According to PBEsol ΔSCF on r²SCAN+rVV10 geometries, a Si atom (bonded to 3 Cl and Si, and to O of the surface) of intact adsorbed Si2Cl6 on clean MgO(100) (surface coverage 0.71 nm⁻²) (remark: its lab check passed, but had no case like this; a bond of the surface opens) has a Si 2p3/2 binding energy (referenced to the vacuum level of the adsorbate-free surface, calibrated to one measured line) of 106.99 eV.
According to r²SCAN+rVV10, the etch step (*Si)3Si• + BCl3(g) → (*Si)3SiCl + BCl2(g) (the dangling bond taking Cl from BCl3) on Si(111), with one H on each top Si atom (1.15 nm² cell) (remark: its k-points omit Γ, so the gap may be too wide) has a vacuum-aligned HOMO level of the starting slab of -5.06 eV, an energy of the lowest unoccupied state of the initial slab, referenced to vacuum of -3.95 eV and a position of the slab's highest occupied electronic level after the step and loss of any gaseous product (vacuum level set to zero) of -5.25 eV.
According to HSE, Te-for-Se substitution in a freestanding 1T-phase PtSe2 monolayer (remark: a hybrid suits the metal reservoir poorly; not checked against measurements) has a neutral-defect formation energy with μ_Te and μ_Se from solid Te and solid Se of 0.14 eV.
According to r²SCAN+rVV10 with HSE06 band edges, the point defect Ag_{i} in rhombohedral GeTe (remark: a lower state may be missing; this method missed its lab check) has a most positive stable charge of 1 e and a q_min (lowest stable charge state) of -1 e.
According to optB88-vdW//rev-vdW-DF2, CHCHCHCHC* decomposition to CHCHCH* + CHC* on an Si-terminated PtSi(011) slab with axes labelled so that b < a < c (remark: the same calculation in rev-vdW-DF2 missed its lab check; the surface itself rearranges) has an activation energy (E_a) relative to the adsorbed reactant state of 1.64 eV.
According to LC-ωPBE-D3(BJ)/SMD//B3LYP-D4, the aqueous reaction between the F⁻ anion and Si(OH)3-CH2SiH3 (a cluster analogue of SiC or SiCO) that breaks the Si–C linkage (6 extra explicit H2O, [etchant] = 1 M, associative pathway) (remark: this method missed its lab check; the change with temperature is unreliable) has a log10 k (Eyring, per bond, k in s⁻¹, 80 °C, 1 M etchant) of -10.2.
At the LDA on r²SCAN+rVV10 geometries level, a free-standing (001) film of 6 cation layers cut from polar orthorhombic (Pca21) HfO2 (polar axis c, with 4 H2O taken up on each face per 26 Å² cell, faces named by its polarization as cut) (remark: not checked against measurements) shows an E(parent bulk) − E(monoclinic P21/c bulk) of 48.6 meV per cation.
At the transition-state theory on rev-vdW-DF2//r²SCAN+rVV10 level, the reaction SiH2I2 → SiH2I* + I* at a full inhibitor layer of butanethiol (bound by BuSH → C4H9S* + ½ H2; 6.1 per nm²) on bare (111) face of copper (10 Pa gas pressure, 1.48 nm² cell) (remark: not checked against measurements; a higher saddle may lie on the way; no saddle was found; other bonds change too; the inhibitors move aside, over an unknown barrier; the product can fall back, so it assumes a further step that takes 1 s; the products lie above the transition state; with estimated vibrations) shows a common logarithm of the net per-site reaction rate in s⁻¹ at 250 °C, competition from other reactions ignored of -31.2, a common logarithm of the net per-site reaction rate in s⁻¹ at 400 °C, competition from other reactions ignored of -27.0 and a common logarithm of the net per-site reaction rate in s⁻¹ at 550 °C, competition from other reactions ignored of -24.2.
According to ωB97M-V/SMD//B3LYP-D4, the intermediate in the aqueous cleavage of the Ga-P bond of Ga(OH)2(H2O)-PH2 (a cluster model of GaP) by water (4 further explicit waters, in pure water, hydrolysis; at this point: with the bond whole and no new group other than water on the metal) has a Wiberg bond index (WBI) for the Ga-P bond to the departing group of 0.43, a charge of the central Ga in Knizia's intrinsic atomic orbital scheme of 1.21 e and an IAO atomic charge on the departing P atom of 0.23 e.
According to HSE06 ΔSCF on r²SCAN geometries, the point defect Pd_{Al} in alpha-Al2O3 (charge -3, atom: Pd with 3 O at 2.10 Å, part of the defect) (remark: such values missed their lab check, which had only other elements) has a Pd 3d core-level shift with respect to Pd_Al in the +1 charge state of -10.78 eV.
At the r²SCAN-D4//ωB97X-D3(BJ) level, the F⁻ + MoOCl⁺ ion-pair channel of gas-phase MoOFCl under electron impact (remark: not checked against measurements) shows a thermochemical threshold E_th(0 K) of 10.76 eV.
At the HSE level, model 2 of the a-SiO2/a-InGaZnO4 interface with a nearby oxygen vacancy (0.5 Å from interface 1 in a-InGaZnO4, coordinated by 1 In, 1 Si and 1 Zn) (remark: one site in one model; this method missed its lab check) shows an isotropic In-115 hyperfine coupling constant of the atom with the largest spin density, charge state +1 of 4678.3 MHz.
According to RPBE//rev-vdW-DF2, the reaction HCO* → CH* + O* on Ir(111) precovered with 5.8 CH per nm² (1.03 nm² cell) (remark: the barrier may be too high, as the path starts above the reactants' lowest state) has an activation energy (E_a) relative to the adsorbed reactant state of 1.95 eV, a reverse activation energy relative to the separately adsorbed products of 1.59 eV and a coverage-induced shift of the transition-state energy from its clean-surface value, both relative to the gas phase of 0.84 eV.
According to r²SCAN, L12 PdCu3 (remark: not checked against measurements) has an areal ballistic conductance for transport normal to the (001) plane of 0.887 ×10¹⁵ S/m², an areal ballistic conductance for transport normal to the (110) plane of 0.958 ×10¹⁵ S/m², an areal ballistic conductance for transport normal to the (111) plane of 0.931 ×10¹⁵ S/m² and a ballistic conductance per area, mean over all planes of 0.927 ×10¹⁵ S/m².
According to rev-vdW-DF2, an adlayer of cod on Al/Ir-terminated IrAl(110) (1.79 nm² cell, cod: 1,5-cyclooctadiene) has a work function Φ at 0.6 nm⁻² of 4.41 eV, a Δq_Bader per adsorbate (mean, negative for electron gain) at 0.6 nm⁻² of -0.36 e, a work function Φ at 1.1 nm⁻² of 3.85 eV, a Δq_Bader per adsorbate (mean, negative for electron gain) at 1.1 nm⁻² of -0.42 e, a work function Φ at 1.7 nm⁻² of 3.69 eV and a Δq_Bader per adsorbate (mean, negative for electron gain) at 1.7 nm⁻² of -0.35 e.
At the PBEsol on r²SCAN+rVV10 geometries level, a freestanding ZrO2 membrane with (010) faces and 6 cation layers, derived from the monoclinic P21/c polymorph (1 NH3(ads) per side per cell, cell area 27 Å²) (remark: not checked against measurements; sensitive to the arrangement of H) shows an absolute electrostatic potential energy difference between the vacuum regions on either side of the slab of 0.00 eV.
According to LDA, GaN (wurtzite), In content 8.33% of cation sites (fully relaxed, single Ga44In4N48 SQS) (remark: not checked against measurements) has an electromechanical coupling factor kt² of 1.9 %.
At the rev-vdW-DF2 level, the elementary step RhCl(PF3)* → Rh(PF3)* + Cl* at the Al/Rh-terminated (110) surface of RhAl (remark: the saddle has no imaginary mode on a rigid slab) shows a TS Rh···Cl distance (bond cleavage) of 4.33 Å, a total net Bader charge of the adsorbed species in the TS geometry of -1.62 e and an E_ZPE(TS) − E_ZPE(IS) of -0.01 eV.
At the LAK on r²SCAN geometries level, an In atom (bonded to 5 O at 2.05 to 2.28 Å) in amorphous In-Ga-Zn oxide (In:Ga:Zn = 1:3:2) (defect-free, quenched sample 1) (remark: such values missed their lab check, which had only other elements; a learned potential made the glass) shows a QCC C_Q for In-115 of -167 MHz.
According to HSE, the V_{Ge}-B_{Ge} associate in diamond-cubic Ge (at the measured lattice, charge 0, spin 1/2, about Cs symmetry, nucleus: Ge with 4 Ge at 2.45 to 2.47 Å, 2.47 Å from the atom with the most spin, mean of 2 alike) (remark: sensitive to the k-mesh) has a spin-up minus spin-down electron count in the atom's Voronoi cell of 0.047 electrons, a site-projected net spin of s character (PAW sphere) of 0.002 electrons, a N_p↑ − N_p↓ in the atom's PAW sphere of 0.017 electrons and a d contribution to the site's PAW-sphere spin magnetisation of 0.003 electrons.
At the r²SCAN + SOC level, half-Heusler MgPtSb (r2SCAN-relaxed structure) shows a ⟨v_F⟩ of 8.82 ×10⁵ m/s.
At the r²SCAN on r²SCAN+rVV10 geometries level, a surface Mo atom (bonded to O and 10 Mo, and to N of the adsorbate; 0.9 Å below the adsorbate-free surface's top heavy atom) beside intact adsorbed HfCp(NMe2)3 on half-monolayer (2×1) phase of O in triply coordinated sites on Mo(110) (surface coverage 0.89 nm⁻²) (remark: at best metastable, as a reacted form is lower) shows a ground-state Bader charge of Mo of 0.54 e and a Bader charge on Mo in the core-hole state, including the charge of the hole of 0.11 e.
At the r²SCAN ΔSCF on HSE06 geometries level, an Al atom (bonded to 1 H at 1.61 Å and 4 O at 1.79 to 1.96 Å; bonded to the added H; 1.1 Å into the amorphous Al2O3 from the interface) at interstitial H (charge -1; 2.0 Å into the amorphous Al2O3 from the interface) in a stack of amorphous ZrO2/amorphous Al2O3 heterostructure (remark: atoms' shifts narrowly missed their lab check; one small model of the interface; includes a wider rearrangement of the stack; the frozen core made Al's shifts 12% off in test molecules) shows an Al 2p chemical shift relative to the same atom in the absence of the defect of -1.02 eV.
According to r²SCAN, C interstitial at the (111) intrinsic stacking fault in Rh [Fm-3m] has a Bader charge of C at the lowest-energy site in the fault of -0.59 e, a shortest interatomic distance from C at its lowest-energy position in the fault of 1.985 Å, a QTAIM charge of C at a site remote from the fault of -0.59 e, a shortest interatomic distance to C at a site far from the fault of 1.999 Å and a relaxation volume far from the fault of 8.2 Å^3.